Simulation summary

When an O atom (bonded to 2 In and 2 Zn; 2.67 Å from the defect) at an O vacancy holding two H (charge 0; as two H on metals; the missing O was bonded to 4 In; nearest metals In at 2.1 Å, In at 2.3 Å, In at 2.3 Å, In at 2.5 Å and Zn at 3.5 Å) in InGaZnO4 (amorphous, low density, 5.53 g/cm³) is calculated with r2SCAN (remark: not checked against measurements; a learned potential made the glass; the structure isn't a minimum in HSE06; with the core hole its sign may differ), the initial-state O 1s binding-energy shift (relative to its element's mean in the defect-free film) is 0.18 eV and the initial-state O 1s binding-energy shift (relative to the same atom without the defect) is -0.24 eV.